{"compound": "clean Ge(001)-(2×1) surface", "system": "reaction PH3(g) → PH2* + H* (dissociative adsorption; PH2 goes to the B atom and H to the Ge atom) at the two atoms of one dimer (bare Ge and bare B), cell cross-section 2.56 nm² parallel to the surface", "method": "r2SCAN+rVV10", "transition-state interatomic distance of the P–B bond made in the reaction [Å]": 1.91, "transition-state interatomic distance of the H–Ge bond made in the reaction [Å]": 1.86, "TS bond length of the P–H bond that is cleaved [Å]": 1.70, "lower bound on the imaginary frequency of the transition state [1/cm]": 873}